Computed values

Within HSEsol, ordered PtS₀.₇₅Se₀.₇₅Te₀.₅ (P3m1) (on the lattice of Hf4S3Se3Te2) (remark: doubtful: the gap is so narrow that the bands may be crossed or inverted) is found to have a calculated bandgap energy of 0.05 eV.

TiAl3-type Pt₃V was studied in r²SCAN (remark: without LO-TO splitting), where its highest phonon wavenumber at q = 0 (without LO–TO splitting) equals 193 1/cm.

Co₃FeCa₂Si₂P₂ (C2) (-2.4% biaxial strain in the (001) plane) was studied in PET-MAD-S 1.6 (machine-learned potential) (remark: without LO-TO splitting), where its highest phonon wavenumber at q = 0 (without LO–TO splitting) equals 418 1/cm.

Within DFT-LDA, 1T-hafnium(IV) selenide (P3̄m1) (remark: without LO-TO splitting) is found to have a highest phonon wavenumber at q = 0 (without LO–TO splitting) of 220 1/cm.

Within DFT-LDA, ordered YIn₁.₅Ga₁.₅N₄ (P3m1) is found to have an electron effective mass of 0.13 m_e.

BiAgSBr₂ (Cmcm) was studied in GGA-PBEsol, where its Voigt–Reuss–Hill shear modulus equals 17.40 GPa, its Young's modulus (Voigt–Reuss–Hill average) equals 46.36 GPa, its Poisson's ratio νH in the Hill approximation equals 0.332, its longitudinal sound velocity vl (polycrystalline) equals 3.207 km/s and its polycrystalline transverse sound velocity equals 1.609 km/s.

Within GGA-PBEsol, CuK₄RbSb₂ (R3̄m) is found to have a volume per atom of 35.5 Å^3/atom.

Within r2SCAN+D3(BJ), Ruddlesden–Popper Ta₂SrK₂O₇ is found to have an E_form of -3.04 eV/atom.

Os₂N (P6₃/mmc) was studied in HSEsol (remark: without LO-TO splitting), where its highest phonon wavenumber at q = 0 (without LO–TO splitting) equals 493 1/cm.

indium gallium zinc oxide (R3m) (at 8 GPa) was studied in DSH, where its calculated bandgap energy equals 4.40 eV. When InGaZnO4 (R-3m) at ambient pressure is measured, the band gap is 3.5 eV (single crystal).

CuAgF₆ (P312) was studied in GGA-PBEsol, where its elastic stiffness coefficient c44 equals 49.25 GPa, its maximum site-projected spin moment equals 0.620 μ_B, its Poisson's ratio νH in the Hill approximation equals 0.296, its longitudinal sound velocity vl (polycrystalline) equals 4.766 km/s, its polycrystalline transverse sound velocity equals 2.567 km/s and its elastic Debye temperature θD equals 372.5 K.

Within revTPSS, Zr2RuHg (P4/mmm) is found to have a N(E) within ~0.2 eV of EF of 0.701 states/eV per atom and an average Fermi velocity of 3.474 10⁵ m/s.

Fe2Zn3 (P-3m1) was studied in GGA-PBEsol, where its N(E) within ~0.2 eV of EF equals 0.729 states/eV per atom, its degree of spin polarisation around EF equals -38.35 %, its elastic stiffness coefficient c11 equals 162.6 GPa, its elastic stiffness coefficient c12 equals 119.3 GPa, its elastic stiffness coefficient c13 equals 40.36 GPa and its elastic stiffness coefficient c33 equals 240.5 GPa.

Mo₂WTa (C2/m) was studied in AM05, where its N(E) within ~0.2 eV of EF equals 0.404 states/eV per atom and its average Fermi velocity equals 7.660 10⁵ m/s.

Within HSE, ordered Mg₀.₇₅Hg₀.₂₅Se₀.₅Te₀.₅ (P3m1) (on the lattice of Cd3HgSe2Te2) is found to have a calculated bandgap energy of 1.28 eV.

Be₄SO₃ (P4̄3m) was studied in r²SCAN, where its ⟨ε∞⟩ equals 3.645, its static refractive index n(0) averaged over directions equals 1.909 and its optical anisotropy Δn (ne − no) equals 0.000.